Calculated properties

With r2SCAN meta-GGA, we obtain for O interstitial near the amorphous HfO₂/amorphous InGa₃Zn₂O₈ interface (d = 0.3 Å into a-InGa₃Zn₂O₈ (interface 1), coordination 1 O + 2 Zn for charge +1 and 2 Hf + 2 Zn for charge -2) (remark: one site in one model; a metastable level in HSE06; the glass itself may hold the carrier; includes a wider rearrangement of the stack; the same calculation in HSE06 missed its lab check) a (0/-1) charge transition level above the a-InGa₃Zn₂O₈ VBM of 1.46 eV and a (-1/-2) charge transition level above the a-InGa₃Zn₂O₈ VBM of 0.77 eV. With r2SCAN meta-GGA, we obtain for Zn_Al defect near the interface between amorphous Al₂O₃ and the amorphous InGa₃Zn₂O₈ beneath it (a-Al₂O₃ side, 2.0 Å from interface 2, site with 4 O nearest neighbors) (remark: one site in one model; involves a charge at which the stack's own anions bond to each other; not converged with the cell's size; the same calculation in HSE06 missed its lab check) a (+1/-1) charge transition level above the a-InGa₃Zn₂O₈ VBM of 0.59 eV.